DFT (r2SCAN) gives an O vacancy holding one H (charge 0; as H on metal; the missing O was bonded to 1 In, 1 Ga and 1 Zn; nearest metals Ga at 1.7 Å, Zn at 1.9 Å, In at 2.5 Å, In at 3.7 Å and In at 3.9 Å) in amorphous multicomponent oxide with In, Ga and Zn cations in a mole ratio of 2:1:1 (remark: not checked against measurements; a learned potential made the glass; it may ionize in a larger cell; this form is never the stable one in HSE06) a standard deviation of the whole ESR pattern from In, Ga and H hyperfine splittings of 741.8 mT, a standard deviation of the whole ESR pattern from In, Ga and H hyperfine splittings (without the nucleus that adds most) of 25.4 mT and a participation ratio of the spin (as a share of a cell of about 170 atoms) of 0.025.